Simulation summary

Formula & Symmetry & Case & Functional & Result \\
\hline
tetragonal Al$_{2}$Ga$_{4}$P$_{3}$Sb$_{3}$ & P$\bar{4}$m2 & +1.2% uniaxial strain along [110] & SevenNet-0 (machine-learned potential) & E$_{strain}$ 0.473 meV/atom; uniaxial stress (tension positive) 0.522 GPa \\
sulvanite-type Cu3TaSe4 & P-43m & +0.8% uniaxial strain along [111] & r2SCAN+D3(BJ) & lowest optical-branch frequency at the BZ center (negative for an imaginary mode) 74.05 cm^-1; average high-frequency dielectric constant 6.800; long-wavelength refractive index n$_{∞}$ averaged over polarisation directions 2.608; refractive index difference n$_{e}$ − n$_{o}$ 0.008 \\